Formula; Space group; Functional; Bulk modulus B [GPa]
Sc₃Ni₄; R-3, no. 148; r2SCAN; 118
SmRu₂Ge₂; I4/mmm, no. 139; r2SCAN; 141